DFT results

According to r2SCAN+rVV10, a Li_i center in Mg2Sn2As3P (C2) has a volume that one added Li atom takes up of 17.1 Å³ and a change of the cell's net moment with one Li atom added of 0.00 μB.

At the r2SCAN level, a Li_i center in monoclinic Dy2O3 (C2/m) (remark: 4f moments left out) shows a volume that one added Li atom takes up of 3.9 Å³ and a change of the cell's net moment with one Li atom added of 0.00 μB.

According to r2SCAN, a Li_i center in scandium iridium oxide (ScIrO4) (P21/c) has a volume that one added Li atom takes up of 4.1 Å³ and a change of the cell's net moment with one Li atom added of 0.99 μB.

According to r2SCAN, interstitial Li in ZnHfN2 (P3m1) has a volume that one added Li atom takes up of 3.9 Å³ and a change of the cell's net moment with one Li atom added of 0.00 μB.

According to r2SCAN, a Li_i center in SiO2 (I-42d) has a volume that one added Li atom takes up of 9.3 Å³ and a change of the cell's net moment with one Li atom added of 0.00 μB.

At the r2SCAN level, a Li_i center in barium titanium niobium oxide (BaTi3Nb4O17) (Cmcm) shows a volume that one added Li atom takes up of -2.1 Å³ and a change of the cell's net moment with one Li atom added of 0.97 μB.

According to r2SCAN+rVV10, a Li_i center in Cd5Te4Se (P3m1) has a volume that one added Li atom takes up of 16.9 Å³ and a change of the cell's net moment with one Li atom added of 0.00 μB.

At the r2SCAN+rVV10 level, a Li_i center in magnesium mercury telluride (MgHg4Te5) (I-4m2) shows a volume that one added Li atom takes up of 20.1 Å³ and a change of the cell's net moment with one Li atom added of 0.00 μB.

At the r2SCAN level, a Li_i center in scandium tungsten nitride (ScWN3) (R3c) shows a volume that one added Li atom takes up of 9.4 Å³ and a change of the cell's net moment with one Li atom added of 0.00 μB.

According to r2SCAN+rVV10, a Li_i center in Zn3Te2Se (Cc) has a volume that one added Li atom takes up of 18.2 Å³ and a change of the cell's net moment with one Li atom added of 0.00 μB.

At the r2SCAN level, interstitial Li in Sr3W2O9 (C2/c) shows a volume that one added Li atom takes up of 9.3 Å³ and a change of the cell's net moment with one Li atom added of 0.82 μB.

At the r2SCAN level, a Li_i center in bixbyite In2O3 (Ia-3) shows a volume that one added Li atom takes up of 10.7 Å³ and a change of the cell's net moment with one Li atom added of 0.00 μB.